Computed values

HgC₄N₂H₄Br₂ in C2/m by r2SCAN+rVV10 => theoretical energy band gap 2.19 eV
Zn₂CrWO₆ in P2₁/c by r2SCAN+U => theoretical energy band gap 1.16 eV
CsPaF₆ in R3̄ by HSE06 => theoretical energy band gap 6.73 eV
Cs₃RbRe₂O₈ in C2/m by r²SCAN => theoretical energy band gap 1.09 eV